DFT results

Q: What does r²SCAN give for CsCl-type HfCo (221)?
A: The surface formation energy is 2.49 J/m².

Q: What does r2SCAN+U+rVV10 give for the (100) surface of Ti3SnO8 [Cmmm]?
A: The ionization potential is 7.67 eV.

Q: What does G0W0@r2SCAN give for delafossite CuAlO2 [R-3m, rhombohedral]?
A: The computed minimum direct gap minus fundamental gap from G0W0, excluding exciton binding is 0.11 eV.

Task: estimate the r2SCAN+rVV10 result for spinel CuInSnS4 [Imma, orthorhombic].
Answer: G-modulus 36 GPa and Young modulus 94 GPa